First-principles data

rhombohedral BaTiO3 in R3m, Bi on Ti's site / HSE (remark: this method missed its lab check) / maximum stable charge state: 1 e / q_min (lowest stable charge state): -1 e